Mo₂N (Pmmn)
functional: r²SCAN
elastic constant C11: 493 GPa
elastic constant C12: 165 GPa
elastic constant C13: 226 GPa
elastic constant C22: 708 GPa
elastic constant C23: 179 GPa
elastic constant C33: 581 GPa

pectolite (NaCa₂Si₃O₈(OH))
functional: r²SCAN
elastic constant C11: 176 GPa
elastic constant C12: 40.3 GPa
elastic constant C13: 40.2 GPa
elastic constant C22: 235 GPa
elastic constant C23: 59.8 GPa
elastic constant C33: 156 GPa

AlSiSe (R3̄m)
functional: r²SCAN+rVV10
elastic constant C11: 122 GPa
elastic constant C12: 33.9 GPa
elastic constant C13: 13.1 GPa
elastic constant C33: 43.3 GPa
elastic constant C44: 11.7 GPa
elastic constant C14: -1.2 GPa

NaPTeO₅ (P1̄)
functional: r²SCAN
elastic constant C11: 53.1 GPa
elastic constant C12: 21.0 GPa
elastic constant C13: 28.4 GPa
elastic constant C22: 162 GPa
elastic constant C23: 17.3 GPa
elastic constant C33: 100 GPa

NdCoGe₃ (I4mm)
functional: r²SCAN
elastic constant C11: 191 GPa
elastic constant C12: 66.1 GPa
elastic constant C13: 64.2 GPa
elastic constant C33: 185 GPa
elastic constant C44: 51.6 GPa
elastic constant C66: 61.1 GPa

CrSO₄·5H₂O (P1̄)
functional: r²SCAN+U+rVV10
elastic constant C11: 71.8 GPa
elastic constant C12: 38.3 GPa
elastic constant C13: 27.8 GPa
elastic constant C22: 67.9 GPa
elastic constant C23: 22.9 GPa
elastic constant C33: 35.1 GPa

CrPSe₃ (P2₁/m)
functional: r²SCAN+rVV10
elastic constant C11: 101 GPa
elastic constant C12: 43.7 GPa
elastic constant C13: 8.8 GPa
elastic constant C22: 113 GPa
elastic constant C23: 8.6 GPa
elastic constant C33: 34.9 GPa

Ca(SCN)₂ (C2/c)
functional: r²SCAN
elastic constant C11: 39.3 GPa
elastic constant C12: 29.2 GPa
elastic constant C13: 20.5 GPa
elastic constant C22: 61.6 GPa
elastic constant C23: 25.6 GPa
elastic constant C33: 64.4 GPa

Ca₈GaAl₂ (C2/m)
functional: r²SCAN
elastic constant C11: 47.9 GPa
elastic constant C12: 13.9 GPa
elastic constant C13: 13.6 GPa
elastic constant C22: 62.9 GPa
elastic constant C23: 18.6 GPa
elastic constant C33: 49.9 GPa

TlSbP₂Se₆ (P2₁)
functional: r²SCAN+rVV10
elastic constant C44: 18.2 GPa
elastic constant C55: 13.6 GPa
elastic constant C66: 10.8 GPa
elastic constant C15: 2.8 GPa
elastic constant C25: -0.3 GPa
elastic constant C35: 1.1 GPa

Th2SbON (I-4m2)
functional: r²SCAN
elastic constant C11: 220 GPa
elastic constant C12: 54.6 GPa
elastic constant C13: 59.6 GPa
elastic constant C33: 160 GPa
elastic constant C44: 26.9 GPa
elastic constant C66: 75.0 GPa

RhHf3S6 (R-3)
functional: r²SCAN
elastic constant C15: -7.7 GPa

ZrS₃ (P2₁/m)
functional: r²SCAN+rVV10
elastic constant C44: 19.9 GPa
elastic constant C55: 10.7 GPa
elastic constant C66: 33.0 GPa
elastic constant C15: -0.2 GPa
elastic constant C25: 0.7 GPa
elastic constant C35: 1.9 GPa

PrHo3S6 (P21/m)
functional: r²SCAN
elastic constant C46: -0.3 GPa

Sr₂Pd₂Si (Fdd2)
functional: r²SCAN
elastic constant C11: 80.1 GPa
elastic constant C12: 55.1 GPa
elastic constant C13: 37.9 GPa
elastic constant C22: 102 GPa
elastic constant C23: 40.9 GPa
elastic constant C33: 87.5 GPa

Ca3Zn9In2 (Immm)
functional: r²SCAN
elastic constant C11: 120 GPa
elastic constant C12: 53.9 GPa
elastic constant C13: 16.9 GPa
elastic constant C22: 68.5 GPa
elastic constant C23: 43.6 GPa
elastic constant C33: 120 GPa